formula, symmetry, case, theory, remark, result
the reaction Al(CH3CH(CH2)CH3)3* → Al(CH3CH(CH2)CH3)2* + CH3CH(CH2)CH3* on Al-terminated Al3Ti(110), -, -, rev-vdW-DF2, -, "length of the breaking Al-C bond in the transition state 2.59 Å; magnitude of the TS imaginary frequency with the slab atoms held fixed 91 1/cm; transition-state net Bader charge of the adsorbate -0.72 e; ZPE correction to Ea,fwd -0.02 eV"
near-interface C_Si in SiO2/4H-SiC (polar faces), -, "0.8 Å into the 4H-SiC from interface 1, the Si face, (0001), of 4H-SiC against SiO2, at a site bonded to 3 C + 1 O, Fermi level at the VBM of 4H-SiC, against graphite and Si", HSE06 hybrid DFT, one site in one model; includes a wider rearrangement of the stack; its depth differs with its charge; not checked against measurements, formation energy (q = +1) 4.64 eV
perfect crystal of fcc Cu, -, "pulled normal to (310) at 0 K with the lateral lattice held and no shear, in its smallest cell, which allows no slip, tension positive", r2SCAN meta-GGA, -, normal stress at 18% elongation 20.9 GPa; normal stress at 21% elongation 22.2 GPa; normal stress at 24% elongation 23.1 GPa; normal stress at 27% elongation 23.7 GPa; normal stress at 30% elongation 23.9 GPa; normal stress at 33% elongation 24.0 GPa
amorphous HfO2 film surface with an areal OH density of 6.7/nm², -, "(diethylamino)trimethylsilane adsorbed, 1.19 nm² cell", r2SCAN+rVV10, one patch of a glass that a learned potential made, "dipole moment change per cell upon adsorption (positive end outward = positive) 0.28 e Å; shift in the adsorption energy due to zero-point vibrations 0.07 eV; entropy change on adsorption (harmonic approximation, 250 °C, 1 bar) -212 J/(mol K)"
"H-transfer step from adsorbed CH2NH to the Pt(111) surface, CH2NH* → CH2N* + H*", -, -, optB88-vdW//rev-vdW-DF2, the same calculation in rev-vdW-DF2 missed its lab check, transition-state energy relative to the adsorbed reactant 1.33 eV; transition-state energy relative to the gas-phase reactant -0.13 eV
pair of neutral Ca and V atoms in vacuum, -, "lowest electronic state found, head-on collision, by centre-of-mass energy", scalar-relativistic ωB97M-V, not checked against measurements, classical turning point at 1 eV 2.093 Å; classical turning point at 3 eV 1.784 Å; classical turning point at 10 eV 1.482 Å; classical turning point at 30 eV 1.218 Å; classical turning point at 100 eV 0.931 Å; classical turning point at 300 eV 0.705 Å
gas-phase reaction As(NMe2)3 + HF → AsF(NMe2)2 + HNMe2, -, -, PBE0-D3(BJ), not checked against measurements; the reactants first form a complex; the barrier from the reactants' complex may be much higher, "HTS − ΣH(separated reactants) at 298 K, one step -1.2 kJ/mol; entropy change from separated reactants to the transition state of one step (298 K, 1 bar) -146 J/(mol K)"
the aqueous reaction HF + Ti(OH)3(OTiF(OH)2) → TiF2(OH)2 + Ti(OH)4, -, "undissociated molecules at 1 mol/L in pure water, no explicit solvent", ωB97M-V/C-PCM//B3LYP-D4, checked against only a few measurements, ΔG of reaction (25 °C) -32.1 kJ/mol
vacuum-separated ZrO2 (111) slab containing 5 cation planes and constructed from the non-centrosymmetric orthorhombic structure (space group Pca2_1), -, "polar axis c, with 2 × (O replaced by 2 F) on each face per 46 Å² cell", r2SCAN on r2SCAN+rVV10 geometries, not checked against measurements; it may have no barrier to the lower form; only metastable, vacuum level step across the film (positive-polarization side minus negative-polarization side) -1.30 eV
W(110) (clean surface), -, "reaction [C5H4N]* + HfCp2Me2 → Me* + [C5H4N]Hf(C5H5)2Me* (HfCp2Me2 = bis(cyclopentadienyl)dimethylhafnium) at a full inhibitor layer of pyridine (bound by pyridine → C5H4N* + ½ H2; 4.7 per nm²), less one molecule per cell,, 1.48 nm² cell, gas at 10 Pa", transition-state theory on optB88-vdW//r2SCAN+rVV10, "not checked against measurements; from a constrained structure, not a true saddle; the product can fall back, so it assumes a further step that takes 1 s; with estimated vibrations", "log10 of the net rate per site in s⁻¹ at 150 °C, for this reaction in the absence of competing ones -16.8; log10 of the net rate per site in s⁻¹ at 250 °C, for this reaction in the absence of competing ones -16.6; log10 of the net rate per site in s⁻¹ at 350 °C, for this reaction in the absence of competing ones -16.6"
amorphous Al2O3 with 7.2 OH per nm², -, "reaction O-H* + BuCCH → O-(BuCCH·H)* (BuCCH = 1-hexyne), 1.11 nm² cell, gas at 10 Pa", transition-state theory on r2SCAN+rVV10, "this method missed its lab check on sticking probabilities; includes a surface proton's move; one patch of a glass that a learned potential made; other bonds change too; the product can fall back, so it assumes a further step that takes 1 s; the slab has a lower form", "log10 of the net rate per site in s⁻¹ at 150 °C, for this reaction in the absence of competing ones -8.5; log10 of the net rate per site in s⁻¹ at 250 °C, for this reaction in the absence of competing ones -8.2; log10 of the net rate per site in s⁻¹ at 350 °C, for this reaction in the absence of competing ones -9.2; log10 of the net rate per site in s⁻¹ at 450 °C, for this reaction in the absence of competing ones -10.1"
reaction IrCp(CO)2* → IrCp(CO)* + CO* on Ir(111), -, -, harmonic transition-state theory on r2SCAN+rVV10//rev-vdW-DF2, the same calculation in rev-vdW-DF2 missed its lab check on barriers, "base-10 logarithm of the forward reaction rate constant in s⁻¹ at 200 °C 9.7; base-10 logarithm of the forward reaction rate constant in s⁻¹ at 300 °C 10.4; base-10 logarithm of the forward reaction rate constant in s⁻¹ at 400 °C 10.9; log10(k_rev/s⁻¹) at 300 °C, per site at unit coverages 5.6; log₁₀ of the surface reaction probability per collision from the gas phase at 300 °C 0.0"
amorphous SiO2 with 4.1 Si-CH3 per nm², -, "surface O atom (bonded to 2 Si; 2.8 Å below the adsorbate-free surface's top heavy atom) beside reacted ClF3 (split into ClF (with no bond to the surface), CH3F (with CH3 from the slab, with no bond to the surface) and F (on Si)), coverage 0.69 per nm²", r2SCAN ΔSCF on r2SCAN+rVV10 geometries, "its lab check passed, but had no case like this; one small patch, and a learned potential made the glass; other products may be lower", O 1s XPS binding energy referred to the vacuum level of the surface before adsorption and calibrated to a single measured peak 537.41 eV; ΔEB(O 1s) relative to the substrate line 0.07 eV; initial-state O 1s chemical shift referenced to the substrate signal -0.09 eV; screening component of the substrate-referenced oxygen 1s binding-energy shift 0.16 eV
"In-Ga-Zn oxide (amorphous, 2:2:1 metal atomic ratio)", -, "O atom (bonded to 3 Zn at 1.85 to 1.93 Å), defect-free, quenched sample 3", HSE06 on r2SCAN geometries, such values missed their lab check; a learned potential made the glass, nuclear quadrupole coupling constant C_Q of ¹⁷O -4.82 MHz
TiN, Fm-3m, "in tension along [100], other stresses relaxed", r2SCAN meta-GGA, this method missed its lab check; in r2SCAN an instability sets in before the peak, tensile σ_ideal (first true-stress peak) 34.1 GPa; ideal strength to Young's modulus ratio 0.058
CH3 adlayer on the Hf/N-terminated HfN(100) surface, -, 1.03 nm² cell, r2SCAN+rVV10//rev-vdW-DF2, not checked against measurements, "mean adsorption energy (per adsorbate, negative for favorable adsorption) at a surface density of 9.7 nm⁻² -2.16 eV; mean adsorption energy (per adsorbate, negative for favorable adsorption) at a surface density of 10.7 nm⁻² -1.94 eV"
"In-Ga-Zn oxide (amorphous, 5:1:6 metal atomic ratio)", -, "Zn atom (bonded to 4 O; 2.23 Å from the defect) at interstitial H (charge +1; as a hydroxyl; nearest metals Zn at 2.2 Å, Zn at 2.3 Å, Zn at 2.4 Å, In at 2.8 Å and In at 2.9 Å)", HSE06 on r2SCAN geometries, such values missed their lab check; a learned potential made the glass, C_Q (e²qQ/h) of ⁶⁷Zn 17.0 MHz
gas-phase reaction ZrCl2(OH)2 → ZrCl2(OH) + OH, -, -, ωB97M(2)//PBE0-D3(BJ), not checked against measurements, bond dissociation enthalpy at 298 K 524.3 kJ/mol
pseudomorphic rhodium on tantalum (110), -, 1 monolayer, r2SCAN+rVV10, -, "work function Φ 4.40 eV; nearest-neighbor distance from the first layer to substrate Ta 2.55 Å; q_Bader per atom (first layer) -0.60 e; magnitude of the Hirshfeld spin moment per top-layer atom 0.00 μ_B; d-band centre of the outermost atomic layer, referenced to the Fermi energy -1.66 eV"
the aqueous reaction H3PO4 + Sn(OH)3(OIn(OH)2(H2O)) → P(O)(OH)2(OIn(OH)2(H2O)) + Sn(OH)4, -, "undissociated molecules at 1 mol/L in pure water, no explicit solvent", ωB97M-V/SMD//B3LYP-D4, checked against only a few measurements, ΔG of reaction (25 °C) -45.0 kJ/mol; electronic reaction energy ΔE -41.7 kJ/mol
gaseous MoBr(CO)2⁺, -, "triplet, cation of: bromodicarbonylmolybdenum", PBE0-D3(BJ)//ωB97X-D3(BJ), a ground state's spin is unsure, relative electronic energy of the quintet state (triplet = 0) 0.27 eV
the reaction MoOI3* → MoI3* + O* on Si-terminated Mo3Si(110), -, -, rev-vdW-DF2, -, "length of the breaking Mo-O bond in the transition state 2.77 Å; magnitude of the TS imaginary frequency with the slab atoms held fixed 186 1/cm; transition-state net Bader charge of the adsorbate -1.72 e; ZPE correction to Ea,fwd -0.03 eV"
pair of neutral N and P atoms in vacuum, -, "lowest electronic state found, relative to the separate atoms", scalar-relativistic PBE0, not checked against measurements, interaction energy ΔE_int at 0.8 Å 67.58 eV; interaction energy ΔE_int at 0.9 Å 36.08 eV; interaction energy ΔE_int at 1 Å 16.57 eV; interaction energy ΔE_int at 1.1 Å 5.149 eV; interaction energy ΔE_int at 1.2 Å -1.198 eV; interaction energy ΔE_int at 1.3 Å -4.431 eV
H_i in amorphous InGaZnO4, -, 168-atom sample no. 6, r2SCAN + transition-state theory, "a learned potential made the glass; the activation energy is too high, to judge by measurements", "Ea from an Arrhenius fit of the defect diffusivity over 100–400 °C, charge state +1 1.36 eV; log10 of the pre-exponential factor of the diffusion coefficient in cm²/s, q = +1, from 100 to 400 °C -1.7"
"In-Ga-Zn oxide (amorphous, 4:2:3 metal atomic ratio)", -, "O atom (bonded to 1 In and 2 Ga; 3.87 Å from the defect) at interstitial H (charge -1; as a hydroxyl; nearest metals In at 2.3 Å, In at 2.5 Å, Zn at 2.5 Å, In at 2.6 Å and In at 2.8 Å)", LAK on r2SCAN geometries, "such values missed their lab check; a learned potential made the glass; metals trap two of the electrons, and in HSE06 such forms are almost never as stable as charge +1", nuclear quadrupole coupling constant C_Q of ¹⁷O 4.89 MHz
gas-phase oxidative addition of SiH2Cl2 to RhCl(PF3) to form Rh(SiH2Cl)Cl2(PF3), -, -, transition-state theory with Eckart tunneling on ωB97M-V//ωB97X-D3(BJ), "this method missed its lab check on rates; in ωB97M-V at 300 °C it's limited by collisions, so only an upper bound; needs a change of spin, so may be far slower; overstated, as the saddle lies below the reactants; may be far slower at low pressure", "log₁₀ reaction probability per collision (100 °C, singlet surface, high-pressure limit) 0.0; log₁₀ reaction probability per collision (200 °C, singlet surface, high-pressure limit) 0.0; log₁₀ reaction probability per collision (300 °C, singlet surface, high-pressure limit) -0.2; log₁₀ reaction probability per collision (400 °C, singlet surface, high-pressure limit) -0.9"
"indium zinc oxide (amorphous, 1 In per 1 Zn)", -, "Zn atom (bonded to 4 O at 1.90 to 2.03 Å), defect-free, quenched sample 1", r2SCAN meta-GGA, such values missed their lab check; a learned potential made the glass, C_Q (e²qQ/h) of ⁶⁷Zn -21.7 MHz; asymmetry parameter of the nuclear quadrupole interaction 0.63
H interstitial in amorphous In-Ga-Zn-O (In:Ga:Zn = 1:3:2), -, "charge -1, with H bonded to Ga at 1.55 Å, and 2.32 Å from the nearest O", r2SCAN meta-GGA, a learned potential made the glass; this method's wavenumbers just missed their lab check, highest harmonic wavenumber of H 1950 1/cm; Bader charge of the hydrogen atom -0.40 e
β-Si3N4(0001) with 6.0 NH2 and 6.0 NH per nm², -, "C atom (in C5H5Mg; bonded to H and 2 C; one of 3 alike) of the adsorbed product of the step N-H* + MgCp2 → N-Mg(C5H5)* + CpH, coverage 0.67 per nm²", r2SCAN on r2SCAN+rVV10 geometries, the product may have lower forms, "ground-state partial charge on C from Bader analysis -0.04 e; net Bader charge of the core-ionized carbon atom, core-hole charge included -1.23 e; gain in QTAIM electron population of the adsorbate due to the core hole (exaggerates the charge transfer) 0.10; CLS_max − CLS_min for C 1s over like atoms (initial state) 0.20 eV"
gaseous Hf(SiMe3)(OMe)3, -, name: trimethoxo(trimethylsilyl)hafnium, binary-encounter-Bethe (BEB) theory on Hartree-Fock orbitals with an ωB97M-V threshold, not checked against measurements; Hartree-Fock's electronic state may differ from DFT's, 8 eV total electron ionisation (EI) cross-section 0.0739 Å²; 10 eV total electron ionisation (EI) cross-section 0.700 Å²; 12 eV total electron ionisation (EI) cross-section 1.48 Å²; 15 eV total electron ionisation (EI) cross-section 4.10 Å²; 20 eV total electron ionisation (EI) cross-section 10.3 Å²; 30 eV total electron ionisation (EI) cross-section 19.6 Å²
hydrogenated a-SiCN containing 39 atom % H (Si36N22C28H54 supercell), -, "one Ar atom, at one cell's lowest site, centred 2.23 Å from the nearest atom of the undisturbed glass, closest contact Ar to H 2.72 Å", r2SCAN on r2SCAN+rVV10 geometries, not checked against measurements; the glass is a bond-switching model, "insertion energy (from the gas phase, negative when bound) 0.05 eV"
AlMe3 adsorbed on bare α-MoO3(010), -, "coverage 0.77 per nm², reacted: its Al on 2 O, rearranged, and in the adsorbate 1 Al-C bond opened and 1 C-C bond formed", r2SCAN+rVV10, "not checked against measurements; electrons probably enter the slab's conduction band, so it's sensitive to the cell and method; counts from the monomer, though the vapour can be largely dimers; other products may be lower", "ΔE_ads, reactive, from the gas phase (exothermic < 0) -3.35 eV"